Computed values

DFT-PBE gives the (010) surface of HfTiO4 in P21/m (7.3 Å film) a mean distance to the nearest neighbour of 1.882 Å, a distance between the film's outermost nuclei of 6.358 Å and a shortest distance between two atoms of 1.803 Å.
DFT-r2SCAN gives the (100) face of Hf-Al compound Hf2Al3 in Fdd2 (film 9.5 angstroms in thickness) a mean distance to the nearest neighbour of 2.709 Å, a distance between the film's outermost nuclei of 8.464 Å and a shortest distance between two atoms of 2.620 Å.
DFT-PBEsol gives a zinc blende copper monobromide(110) slab (film 4.0 angstroms in thickness) a mean distance to the nearest neighbour of 2.343 Å, a distance between the film's outermost nuclei of 2.327 Å and a shortest distance between two atoms of 2.343 Å.
DFT-PBE gives a Ti2CN(110) slab in P4/mmm (film 4.3 angstroms in thickness) a mean distance to the nearest neighbour of 2.075 Å, a distance between the film's outermost nuclei of 2.231 Å and a shortest distance between two atoms of 2.040 Å.
DFT-PBEsol predicts that a (10-11) surface slab of Th-Cu compound ThCu2 (~10 Å thick, outermost Cu replaced by Au) has a mean distance to the nearest neighbour of 2.650 Å, a height between the outermost atoms of 8.347 Å and a distance from a replaced site to the nearest atom of the rest of the film of 2.571 Å.
DFT-PBE predicts that a SnGe2Se2Te(11-20) slab in P3m1 (film 6.2 angstroms in thickness) has a mean distance to the nearest neighbour of 2.609 Å, a distance between the film's outermost nuclei of 4.259 Å and a shortest distance between two atoms of 2.358 Å.
DFT-r2SCAN gives a Sc2CO(10-10) slab in R-3m (film 5.6 angstroms in thickness) a mean distance to the nearest neighbour of 2.092 Å, a distance between the film's outermost nuclei of 4.556 Å and a shortest distance between two atoms of 2.018 Å.
DFT-PBEsol predicts that a B11 AgTi(110) slab (film 6.1 angstroms in thickness) has a mean distance to the nearest neighbour of 2.767 Å, a distance between the film's outermost nuclei of 4.079 Å and a shortest distance between two atoms of 2.710 Å.
DFT-PBE predicts that a Ta2AsP(100) slab in Imm2 (film 8.4 angstroms in thickness) has a mean distance to the nearest neighbour of 2.502 Å, a distance between the film's outermost nuclei of 7.150 Å and a shortest distance between two atoms of 2.360 Å.
rVV10 gives a 2D sheet of FeMnP2Te6 in R3 (2L) a mean distance to the nearest neighbour of 2.538 Å, a height between the outermost atoms of 9.347 Å and a mean spacing of the layers of 6.326 Å.
DFT-PBEsol gives the (100) face of titanium tungsten telluride TiWTe8 in P422 (film 19.3 angstroms in thickness) a mean distance to the nearest neighbour of 2.825 Å, a distance between the film's outermost nuclei of 17.07 Å and a shortest distance between two atoms of 2.805 Å.
DFT-PBEsol gives a tetragonal hafnium dioxide(100) slab (film 3.6 angstroms in thickness) (remark: doubtful) a mean distance to the nearest neighbour of 1.969 Å and a shortest distance between two atoms of 1.969 Å.
PBE+D3(BJ) predicts that a 2D sheet of tantalum tin selenide TaSn3Se8 in P2/m (2L) has a mean distance to the nearest neighbour of 2.655 Å, a height between the outermost atoms of 9.514 Å and a mean spacing of the layers of 6.063 Å.
DFT-PBEsol gives the (110) face of Al-Cu compound AlCu in P4/mmm (film 6.0 angstroms in thickness) a mean distance to the nearest neighbour of 2.552 Å, a distance between the film's outermost nuclei of 4.185 Å and a shortest distance between two atoms of 2.525 Å.
DFT-PBE gives the (100) surface of NbMoAs4 in C2/m (16.8 Å film) a mean distance to the nearest neighbour of 2.714 Å, a distance between the film's outermost nuclei of 15.65 Å and a shortest distance between two atoms of 2.630 Å.
DFT-PBEsol gives the (100) surface of SrYCoO4 in I4mm (5.5 Å film) a mean distance to the nearest neighbour of 2.021 Å, a distance between the film's outermost nuclei of 4.018 Å and a shortest distance between two atoms of 1.851 Å.
DFT-PBE gives the (010) surface of PdNiGeSi in Pmn21 (5.7 Å film) a mean distance to the nearest neighbour of 2.378 Å, a distance between the film's outermost nuclei of 4.759 Å and a shortest distance between two atoms of 2.303 Å.
DFT-PBEsol gives the (100) surface of Be2Cd3S4Te in I-4m2 (3.9 Å film) a mean distance to the nearest neighbour of 2.221 Å, a distance between the film's outermost nuclei of 6.237 Å and a shortest distance between two atoms of 1.985 Å.
DFT-PBE gives the (0001) surface of SnO2 in P3121 (10.6 Å film) a mean distance to the nearest neighbour of 1.958 Å, a distance between the film's outermost nuclei of 8.166 Å and a shortest distance between two atoms of 1.933 Å.
DFT-PBEsol predicts that the (100) surface of ScTaB2 in Pmn21 (9.4 Å film) has a mean distance to the nearest neighbour of 2.070 Å, a distance between the film's outermost nuclei of 8.269 Å and a shortest distance between two atoms of 1.737 Å.
DFT-PBE gives the (010) face of cobalt tungsten phosphide CoWP in Pnma (film 3.8 angstroms in thickness) a mean distance to the nearest neighbour of 2.299 Å, a distance between the film's outermost nuclei of 2.233 Å and a shortest distance between two atoms of 2.201 Å.
DFT-r2SCAN gives the (11-20) face of magnesium mercury sulfide MgHg2S3 in P3m1 (film 8.2 angstroms in thickness) a mean distance to the nearest neighbour of 2.445 Å, a distance between the film's outermost nuclei of 6.804 Å and a shortest distance between two atoms of 2.384 Å.
rev-vdW-DF2 predicts that a 2D sheet of BN (boron nitride) in P-6m2 (3L) has a mean distance to the nearest neighbour of 1.450 Å, a height between the outermost atoms of 6.540 Å and a mean spacing of the layers of 3.270 Å.
DFT-PBEsol predicts that the (11-20) surface of KBiS2 in R-3m (12.3 Å film) has a mean distance to the nearest neighbour of 2.742 Å, a distance between the film's outermost nuclei of 10.81 Å and a shortest distance between two atoms of 2.568 Å.